DFT (r2SCAN) gives the IrCo$_2$Ag (11-20) surface [No. 166] (4.0 Å film) a WF of 4.44 eV.

GW (G₀W₀@r²SCAN) predicts that a Ni$_\text{V}$ center in alpha-V$_2$O$_5$ (1 in 8) has a calculated largest energy gap near the Fermi level of 2.091 eV and a calculated highest occupied to lowest unoccupied eigenvalue gap of 2.091 eV. Measurements on undoped V2O5 (Pmmn) find a band gap of 2.23 eV.

OFR2 gives a neutral Si$_\text{Al}$ center (3-fold site) in Hf$_2$Al$_2$Si$_2$C$_5$ [No. 160] (44-atom cell) a density of states N(E) averaged over approximately E$_F$ ± 0.4 eV of 0.184 states/eV per atom.

DFT-LDA predicts that Y$_8$Bi$_3$SbTe$_4$ [No. 166] has a density of states N(E) averaged over approximately E$_F$ ± 0.4 eV of 0.423 states/eV per atom.